a-In–Ga–Zn–O with cation ratio In:Ga:Zn = 4:1:1, O atom (bonded to 3 In and 1 Zn at 1.92 to 2.24 Å), undefected host, quenched structure no. 4
functional: LAK on r²SCAN geometries
remark: such values missed their lab check; a learned potential made the glass
¹⁷O quadrupolar coupling constant C_Q: 2.43 MHz

Σ3 (112) symmetric tilt grain boundary about the [1-10] axis in CsCl-type RuAl, with Zn substituting for Ru, with 2.29 solute atoms per square nanometre
functional: LAK + Landauer transport
remark: the same calculation in r2SCAN missed its lab check on pure metals' clean boundaries; may not be converged
change in specific resistance relative to the clean grain boundary: 0.403 fΩ m²
resistance–area product (RA): 1.10 fΩ m²
average reflection probability R: 60.0 %
Landauer G/A: 0.5457 ×10¹⁵ S/m²

H loss from SiH2* to give SiH* and H* on the Si-terminated (210) facet of HfSi (axis convention b < c < a)
functional: rev-vdW-DF2
remark: not checked against measurements
surface reaction energy ΔE, each adsorbate in its own cell: 0.29 eV

amorphous In-Zn oxide (In:Zn = 1:1), In atom (bonded to 6 O at 2.18 to 2.28 Å), defect-free, quenched sample 2
functional: HSE06 on r²SCAN geometries
remark: such values missed their lab check, which had only other elements; a learned potential made the glass
¹¹⁵In C_Q: 182 MHz

elementary step CHCHCCCHCH* → CHCHCCCH* + CH* on Si-terminated IrSi(011) (b < a < c setting)
functional: RPBE//rev-vdW-DF2
remark: not checked against measurements
surface reaction energy ΔE, each adsorbate in its own cell: 1.31 eV

zinc-blende GeSi (F-43m), interstitial Ru, in the growth that favours it most, with chemical potentials relative to the elements of -1.7 eV for Ru
functional: r²SCAN with HSE06 band edges
remark: a lower state may be missing; the defect may not keep this charge in a larger cell; not checked against measurements
E_form at the VBM (q = +2): 3.74 eV

Pca2₁ HfO2 with Sc on 3.12% and Ta on 3.12% of the cation sites, at zero stress, single quasirandom Hf30ScTaO64 supercell without domain walls, tensor axes: 1 long axis, 3 along P (P = 0 in fluorite)
functional: HSE06
remark: not checked against measurements
stiffness matrix element C44: 99 GPa
stiffness matrix element C55: 91 GPa
stiffness matrix element C66: 135 GPa

amorphous indium zinc oxide with an atomic In:Zn ratio of 1:3, Zn atom (bonded to 4 O at 1.97 to 2.00 Å) (the lower in coupling of 2 such), undefected host, quenched structure no. 1
functional: HSE06 on r²SCAN geometries
remark: such values missed their lab check; a learned potential made the glass; the sign means little, as η is near 1
electric quadrupole interaction constant C_Q(⁶⁷Zn): -15.5 MHz

L12 Au3Cu
functional: RPBE
remark: not checked against measurements
specific Sharvin conductance, (001) plane: 0.708 ×10¹⁵ S/m²
specific Sharvin conductance, (110) plane: 0.747 ×10¹⁵ S/m²
specific Sharvin conductance, (111) plane: 0.727 ×10¹⁵ S/m²
ballistic conductance per area, mean over all planes: 0.728 ×10¹⁵ S/m²

MgO (No. 225), (110)[1-10] shear loading, all other σij = 0
functional: r²SCAN
remark: past the first instability in r2SCAN
Cauchy shear stress τ under 17.5% shear deformation: 14.5 GPa
Cauchy shear stress τ under 21% shear deformation: 15.5 GPa
Cauchy shear stress τ under 24.5% shear deformation: 15.9 GPa
Cauchy shear stress τ under 28% shear deformation: 16.0 GPa
Cauchy shear stress τ under 31.5% shear deformation: 15.5 GPa

gas-phase reaction AlH2I → AlI + H2
functional: r²SCAN+rVV10//PBE0-D3(BJ)
remark: the same calculation in ωB97M-V missed its lab check on main-group barriers
transition-state enthalpy relative to reactants at 298 K, one step: 275.8 kJ/mol

surface-fluorinated monoclinic HfO2(-111) (F coverage: 18.3 atoms/nm²), ligand transfer F* + AlCl(CH3)2 → CH3* + AlFCl(CH3), which hands CH3 to a top Hf atom (originally bonded to 5 F and 3 O), in-plane supercell area: 1.31 nm2
functional: RPBE//r²SCAN+rVV10
remark: not checked against measurements; the starting site has a lower form; the surface is metastable, as it has a lower form
energy of adsorption before the reaction step (negative if bound): 0.01 eV